Formula  Functional  Remark  Hopping rate per path in the second easiest direction at 25 °C [s⁻¹]  Hopping rate per path in the second easiest direction at 100 °C [s⁻¹]  Hopping rate per path in the second easiest direction at 250 °C [s⁻¹]  Hopping rate per path in the second easiest direction at 400 °C [s⁻¹]
single Ga adatom on uncoated InP(110)  transition-state theory on rev-vdW-DF2 with r2SCAN+rVV10's prefactor  the same calculation in r2SCAN+rVV10 missed its lab check on barriers  150000  3.9e+06  1.6e+08  1.3e+09
a single Ni adatom on Ru(10-10)  transition-state theory on RPBE with PBEsol's prefactor  the same calculation in r2SCAN+rVV10 missed its lab check on barriers; the program warned about an electronic state; the slab's magnetism may be an artefact  0.00094  1.2  3900  360000
a single Bi adatom on bare cubic TaN(100), distorted  transition-state theory on r2SCAN+rVV10 with rev-vdW-DF2's prefactor  this method missed its lab check on barriers; the slab's magnetism may be an artefact; a soft, vacancy-free slab, unlike the real crystal  12000  450000  2.9e+07  2.9e+08
single Ga adatom on uncoated InAs(110)  transition-state theory on PBEsol with r2SCAN+rVV10's prefactor  the same calculation in r2SCAN+rVV10 missed its lab check on barriers  31  4500  1.3e+06  3.1e+07